DFT results

crystal; system; method; remark; result
amorphous multicomponent oxide with In, Ga and Zn cations in a mole ratio of 1:3:2; O atom (neighbours Ga at 1.86 Å (which has 4 O), Zn at 2.03 Å (4 O), Zn at 2.11 Å (4 O), In at 2.27 Å (6 O)), quenched sample no. 8, free of defects, convolved with a 1 eV broadening function, energies calibrated on the observed peak of ZnO; r2SCAN with a full core hole; "such values missed their lab check; a learned potential made the glass"; "E_onset (O K-edge, σ = 0.25 Mb) 532.75 eV; O K-edge absorption centroid position in the 528–548 eV window 538.45 eV; energy position of peak 1 of 2 in the O K-edge X-ray absorption near-edge structure 534.7 eV; absorption peak position E_peak at the O K edge (peak 2 of 2) 545.6 eV"
amorphous In-Zn mixed oxide with a molar In-to-Zn ratio of 5:1; "O atom (neighbours In at 2.11 Å (which has 5 O), In at 2.14 Å (5 O), In at 2.20 Å (5 O); 3.22 Å from the defect) at an O vacancy (charge +2; the missing O was bonded to 3 In; nearest metals In at 2.3 Å, In at 2.5 Å, In at 3.0 Å, In at 3.6 Å and In at 3.7 Å), 1 eV broadening applied, energy calibrant: measured ZnO peak"; LAK with a full core hole on r2SCAN geometries; "such values missed their lab check; a learned potential made the glass; includes a lasting rearrangement of the glass"; "E_onset (O K-edge, σ = 0.25 Mb) 530.76 eV; O K-edge absorption centroid position in the 528–548 eV window 538.00 eV; energy position of peak 1 of 6 in the O K-edge X-ray absorption near-edge structure 531.9 eV; absorption peak position E_peak at the O K edge (peak 2 of 6) 533.5 eV; O K-edge XAS peak energy E_peak (3rd of 6) 535.4 eV; O K-edge XANES peak energy (peak 4 of 6) 537.2 eV"
amorphous multicomponent oxide with In, Ga and Zn cations in a mole ratio of 3:2:1; O atom (neighbours Ga at 1.84 Å (which has 4 O), Ga at 1.86 Å (4 O), Zn at 2.13 Å (4 O), In at 2.62 Å (6 O)), quenched sample no. 3, free of defects, convolved with a 1 eV broadening function, energies calibrated on the observed peak of ZnO; LAK with a full core hole on r2SCAN geometries; "such values missed their lab check; a learned potential made the glass"; "E_onset (O K-edge, σ = 0.25 Mb) 532.41 eV; O K-edge absorption centroid position in the 528–548 eV window 538.70 eV; energy position of peak 1 of 2 in the O K-edge X-ray absorption near-edge structure 536.3 eV; absorption peak position E_peak at the O K edge (peak 2 of 2) 546.1 eV"
InGaZnO4 in a low-density amorphous state at 5.53 g/cm³; "O atom (neighbours Ga at 1.80 Å (which has 4 O), In at 2.13 Å (5 O), In at 2.20 Å (5 O); 2.74 Å from the defect) at an O vacancy (charge 0; the missing O was bonded to 2 In and 2 Ga; nearest metals Ga at 1.8 Å, In at 1.9 Å, Ga at 2.4 Å, In at 2.6 Å and Ga at 3.4 Å), 1 eV broadening applied, energy calibrant: measured ZnO peak"; r2SCAN with a full core hole; "such values missed their lab check; a learned potential made the glass"; "E_onset (O K-edge, σ = 0.25 Mb) 531.99 eV; O K-edge absorption centroid position in the 528–548 eV window 538.26 eV; energy position of peak 1 of 3 in the O K-edge X-ray absorption near-edge structure 533.1 eV; absorption peak position E_peak at the O K edge (peak 2 of 3) 535.8 eV; O K-edge XAS peak energy E_peak (3rd of 3) 543.8 eV"
amorphous multicomponent oxide with In, Ga and Zn cations in a mole ratio of 4:1:1; "O atom (neighbours Ga at 1.82 Å (which has 4 O), In at 2.08 Å (5 O), In at 2.11 Å (4 O); 2.57 Å from the defect) at an O vacancy (charge 0; the missing O was bonded to 2 In and 1 Ga; nearest metals In at 1.3 Å, In at 1.9 Å, Ga at 2.6 Å, Zn at 3.1 Å and In at 3.9 Å), 1 eV broadening applied, energy calibrant: measured ZnO peak"; r2SCAN with half a core hole; "such values missed their lab check; a learned potential made the glass"; "E_onset (O K-edge, σ = 0.25 Mb) 531.62 eV; O K-edge absorption centroid position in the 528–548 eV window 538.58 eV; energy position of peak 1 of 3 in the O K-edge X-ray absorption near-edge structure 532.8 eV; absorption peak position E_peak at the O K edge (peak 2 of 3) 535.5 eV; O K-edge XAS peak energy E_peak (3rd of 3) 538.5 eV"
amorphous Ga-Zn mixed oxide with a molar Ga-to-Zn ratio of 1:5; O atom (neighbours Ga at 1.89 Å (which has 4 O), Zn at 1.92 Å (3 O), Zn at 2.15 Å (4 O), Zn at 2.25 Å (5 O)), quenched sample no. 3, free of defects, convolved with a 1 eV broadening function, energies calibrated on the observed peak of ZnO; r2SCAN with half a core hole; "such values missed their lab check; a learned potential made the glass"; "E_onset (O K-edge, σ = 0.25 Mb) 532.02 eV; O K-edge absorption centroid position in the 528–548 eV window 538.47 eV; O K-edge absorption peak energy (single peak) 536.0 eV"
amorphous In-Ga mixed oxide with a molar In-to-Ga ratio of 1:5; O atom (neighbours Ga at 1.82 Å (which has 4 O), Ga at 1.87 Å (5 O), Ga at 2.01 Å (5 O)), quenched sample no. 2, free of defects, convolved with a 1 eV broadening function, energies calibrated on the observed peak of ZnO; r2SCAN with a full core hole; "such values missed their lab check; a learned potential made the glass"; "E_onset (O K-edge, σ = 0.25 Mb) 532.79 eV; O K-edge absorption centroid position in the 528–548 eV window 538.98 eV; energy position of peak 1 of 3 in the O K-edge X-ray absorption near-edge structure 534.7 eV; absorption peak position E_peak at the O K edge (peak 2 of 3) 539.5 eV; O K-edge XAS peak energy E_peak (3rd of 3) 544.4 eV"
amorphous Ga-Zn mixed oxide with a molar Ga-to-Zn ratio of 2:1; O atom (neighbours Ga at 1.81 Å (which has 4 O), Ga at 1.86 Å (5 O), Zn at 2.00 Å (4 O)), quenched sample no. 1, free of defects, convolved with a 1 eV broadening function, energies calibrated on the observed peak of ZnO; r2SCAN with half a core hole; "such values missed their lab check; a learned potential made the glass"; "E_onset (O K-edge, σ = 0.25 Mb) 532.58 eV; O K-edge absorption centroid position in the 528–548 eV window 539.50 eV; energy position of peak 1 of 3 in the O K-edge X-ray absorption near-edge structure 535.9 eV; absorption peak position E_peak at the O K edge (peak 2 of 3) 539.3 eV; O K-edge XAS peak energy E_peak (3rd of 3) 543.3 eV"
amorphous In-Ga oxide (In:Ga = 1:2); O atom (neighbours Ga at 1.79 Å (which has 4 O), In at 2.02 Å (5 O), In at 2.12 Å (6 O)), defect-free, quenched sample 3, 1 eV broadening, energy scale calibrated to ZnO's measured peak; LAK with a full core hole on r2SCAN geometries; "such values missed their lab check; a learned potential made the glass"; "E_onset (O K-edge, σ = 0.25 Mb) 532.21 eV; O K-edge absorption centroid position in the 528–548 eV window 538.70 eV; energy position of peak 1 of 3 in the O K-edge X-ray absorption near-edge structure 534.1 eV; absorption peak position E_peak at the O K edge (peak 2 of 3) 535.9 eV; O K-edge XAS peak energy E_peak (3rd of 3) 539.4 eV"
amorphous In-Ga-Zn oxide (In:Ga:Zn = 10:1:1); O atom (neighbours In at 2.07 Å (which has 5 O), In at 2.07 Å (5 O), In at 2.15 Å (6 O)), defect-free, quenched sample 6, rearranged to a lower form, 1 eV broadening, energy scale calibrated to ZnO's measured peak; r2SCAN with a full core hole; "such values missed their lab check; a learned potential made the glass"; "E_onset (O K-edge, σ = 0.25 Mb) 531.20 eV; O K-edge absorption centroid position in the 528–548 eV window 538.28 eV; energy position of peak 1 of 4 in the O K-edge X-ray absorption near-edge structure 532.8 eV; absorption peak position E_peak at the O K edge (peak 2 of 4) 536.1 eV; O K-edge XAS peak energy E_peak (3rd of 4) 539.3 eV; O K-edge XANES peak energy (peak 4 of 4) 544.7 eV"
amorphous multicomponent oxide with In, Ga and Zn cations in a mole ratio of 1:2:1; "O atom (of a hydroxyl; neighbours Ga at 1.89 Å (which has 5 O), Zn at 2.00 Å (4 O); H at 0.976 Å; 0.98 Å from the defect) at interstitial H (charge +1; as a hydroxyl; nearest metals Ga at 2.4 Å, Zn at 2.6 Å, Ga at 2.7 Å, Ga at 3.3 Å and In at 3.4 Å), 1 eV broadening applied, energy calibrant: measured ZnO peak"; r2SCAN with a full core hole; "such values missed their lab check; a learned potential made the glass"; "E_onset (O K-edge, σ = 0.25 Mb) 534.09 eV; O K-edge absorption centroid position in the 528–548 eV window 539.13 eV; O K-edge absorption peak energy (single peak) 537.9 eV"
amorphous multicomponent oxide with In, Ga and Zn cations in a mole ratio of 1:1:4; "O atom (neighbours Zn at 1.94 Å (which has 4 O), Zn at 2.02 Å (4 O), Zn at 2.13 Å (3 O), In at 2.15 Å (5 O); 2.59 Å from the defect) at an O vacancy (charge 0; the missing O was bonded to 1 In and 3 Zn; nearest metals Zn at 1.5 Å, Zn at 1.6 Å, Zn at 1.6 Å, In at 2.4 Å and Zn at 3.6 Å), 1 eV broadening applied, energy calibrant: measured ZnO peak"; r2SCAN with half a core hole; "such values missed their lab check; a learned potential made the glass"; "E_onset (O K-edge, σ = 0.25 Mb) 531.67 eV; O K-edge absorption centroid position in the 528–548 eV window 538.58 eV; energy position of peak 1 of 2 in the O K-edge X-ray absorption near-edge structure 534.9 eV; absorption peak position E_peak at the O K edge (peak 2 of 2) 541.9 eV"